DFT results

r²SCAN+rVV10 predicts that a free-standing (111) slab of polar orthorhombic (Pca21) HfO$_{2}$ with 5 cation layers (bulk P ∥ c, 1×2 cell, 1 × [F⁻(ads) on the +P face, substitutional F_O on the −P face] per 90 Å² cell) (remark: not checked against measurements; includes the effect of the field from its faces' net charge) has an excess stress per face along the cell's 7.11 Å edge (positive if tensile) of 3.62 N/m, an excess stress per face perpendicular to the cell's 7.11 Å edge (positive if tensile) of 3.18 N/m and a magnitude of the shear excess stress per face along the cell's 7.11 Å edge of 0.04 N/m.